Computed values

| formula | space group | system | theory | remark | result |
|---|---|---|---|---|---|
| Ba2Cu3O5 | Cmmm | - | r2SCAN-L | - | D(E) averaged from about 0.4 eV below to about 0.4 eV above EF 0.280 states/eV per atom |
| F6 Hg1 Na1 Rb1 | P312, trigonal | - | r2SCAN+D4 | doubtful: the average over energy may be far from the value at the Fermi level itself, and can even change the other way | D(E) averaged from about 0.4 eV below to about 0.4 eV above EF 0.623 states/eV per atom |
| Ge4 Mo1 Ru1 | P21/m, monoclinic | - | BEEF-vdW | - | D(E) averaged from about 0.4 eV below to about 0.4 eV above EF 0.425 states/eV per atom |
| KBa3Nb4O12 | P4/mmm | neutral Ba vacancy (site 3 of 3), 40-atom cell | HSEsol | - | D(E) averaged from about 0.4 eV below to about 0.4 eV above EF 0.166 states/eV per atom |
| Co2 Ni1 Si2 Ti1 | Pmn21, orthorhombic | neutral Ni_Ti, 24-atom cell | DFT (r2SCAN) | - | D(E) averaged from about 0.4 eV below to about 0.4 eV above EF 0.658 states/eV per atom |
| BaAg3Sn | I4mm | Cd substituting for Ag (5-fold site), 1 in 15 | hybrid DFT (HSE06) | doubtful: the average over energy may be far from the value at the Fermi level itself, and can even change the other way | D(E) averaged from about 0.4 eV below to about 0.4 eV above EF 0.318 states/eV per atom |
| Ni12 P7 Y2 | P-6, hexagonal | S_P (3-fold site), 1 in 14 | hybrid DFT (HSE06) | - | D(E) averaged from about 0.4 eV below to about 0.4 eV above EF 0.356 states/eV per atom |
| Mg1 S4 Y8 | C2/m, monoclinic | neutral C_i, 26-atom cell | DFT (LDA) | - | D(E) averaged from about 0.4 eV below to about 0.4 eV above EF 0.715 states/eV per atom |
| YbPdCu4 | F-43m | Ni substituting for Cu, 1 in 16 | AM05 | - | D(E) averaged from about 0.4 eV below to about 0.4 eV above EF 0.315 states/eV per atom |
| Co1 Si4 | P3121, trigonal | neutral V_Si (site 2 of 3), 30-atom cell | DFT-PBEsol | doubtful: the average over energy may be far from the value at the Fermi level itself, and can even change the other way | D(E) averaged from about 0.4 eV below to about 0.4 eV above EF 0.292 states/eV per atom |
| niccolite (nickel arsenide) | - | neutral V_As, 32-atom cell | DFT (LDA) | - | D(E) averaged from about 0.4 eV below to about 0.4 eV above EF 0.603 states/eV per atom |
| Ir1 Mo1 V2 | Fm-3m, cubic | - | DFT (LDA) | - | D(E) averaged from about 0.4 eV below to about 0.4 eV above EF 1.180 states/eV per atom |
| Sr2Pt4NiGa3 | P-4m2 | neutral Ga vacancy (5-fold site), 30-atom cell | DFT (r2SCAN) | - | D(E) averaged from about 0.4 eV below to about 0.4 eV above EF 0.504 states/eV per atom |
| Cd4 S4 Se1 Sn1 | Cm, monoclinic | neutral V_S (site 1 of 4), 30-atom cell | hybrid DFT (HSE06) | doubtful: the average over energy may be far from the value at the Fermi level itself, and can even change the other way | D(E) averaged from about 0.4 eV below to about 0.4 eV above EF 0.036 states/eV per atom |
| TaCoCuAl | P4mm | Ir substituting for Co, 1 in 8 | HSE12s | - | D(E) averaged from about 0.4 eV below to about 0.4 eV above EF 0.400 states/eV per atom |
| As1 Pt1 Sb1 Sr1 | Amm2, orthorhombic | - | DFT (r2SCAN) | - | D(E) averaged from about 0.4 eV below to about 0.4 eV above EF 0.346 states/eV per atom |
| Ga1 Ru1 | P4/mmm, tetragonal | under -1.5% of biaxial strain in the (001) plane | DFT-PBEsol | - | D(E) averaged from about 0.4 eV below to about 0.4 eV above EF 0.817 states/eV per atom |
| N2 P1 Zr4 | Cmcm, orthorhombic | O_N, 1 in 8 | MS-PBEl | - | D(E) averaged from about 0.4 eV below to about 0.4 eV above EF 0.453 states/eV per atom |
| Mo1 V5 | P-3m1, trigonal | - | r2SCAN+SOC | - | D(E) averaged from about 0.4 eV below to about 0.4 eV above EF 1.348 states/eV per atom |
| Ag1 Ba2 Ga4 Ge3 | C222, orthorhombic | - | HISS | - | D(E) averaged from about 0.4 eV below to about 0.4 eV above EF 0.267 states/eV per atom |
| P1 Te1 Y2 | R3m, rhombohedral | - | DFT (r2SCAN) | - | D(E) averaged from about 0.4 eV below to about 0.4 eV above EF 0.419 states/eV per atom |
| TaSi2 | P3112 | As substituting for Si, 1 in 18 | OFR2 | - | D(E) averaged from about 0.4 eV below to about 0.4 eV above EF 0.296 states/eV per atom |
| Sr4PSe2 | P21/m | C substituting for P, 1 in 4 | BLYP | - | D(E) averaged from about 0.4 eV below to about 0.4 eV above EF 0.363 states/eV per atom |
| Au4 Cu3 Ni1 Sn4 | Pmmm, orthorhombic | neutral Sn_Cu (site 3 of 3), 24-atom cell | DFT-PBEsol | - | D(E) averaged from about 0.4 eV below to about 0.4 eV above EF 0.377 states/eV per atom |
| Cu7Ge | Fm-3m | Sb substituting for Ge, 1 in 4 | hybrid DFT (HSE06) | doubtful | D(E) averaged from about 0.4 eV below to about 0.4 eV above EF 0.222 states/eV per atom |
| Se10 Sn3 Ta2 | P-1, triclinic | - | HSE06+D3(BJ) | - | D(E) averaged from about 0.4 eV below to about 0.4 eV above EF 0.178 states/eV per atom |
| Cu3 Pd3 Pt1 | R-3, rhombohedral | - | r2SCAN+SOC | - | D(E) averaged from about 0.4 eV below to about 0.4 eV above EF 0.846 states/eV per atom |
| B1 Ca3 Ir2 | C2/c, monoclinic | neutral V_B, 24-atom cell | DFT (LDA) | - | D(E) averaged from about 0.4 eV below to about 0.4 eV above EF 0.436 states/eV per atom |
| NbCo2 | Fd-3m | Au substituting for Nb, 1 in 8 | DFT-PBEsol | - | D(E) averaged from about 0.4 eV below to about 0.4 eV above EF 1.461 states/eV per atom; spin polarization around the Fermi energy -10.30 %; max. atomic spin moment ms 0.340 Bohr magnetons |
| Br5 Cl1 Ta2 Zn1 | Cm, monoclinic | - | vdW-DF2 | doubtful: the average over energy may be far from the value at the Fermi level itself, and can even change the other way | D(E) averaged from about 0.4 eV below to about 0.4 eV above EF 0.452 states/eV per atom |
| In1 Ir1 O4 | I41md, tetragonal | neutral Ir_In, 24-atom cell | vdW-DF-cx | - | D(E) averaged from about 0.4 eV below to about 0.4 eV above EF 0.512 states/eV per atom |
| Al1 Cu1 Ni1 Zr1 | F-43m, cubic | Ag_Cu, 1 in 8 | HISS | - | D(E) averaged from about 0.4 eV below to about 0.4 eV above EF 0.298 states/eV per atom |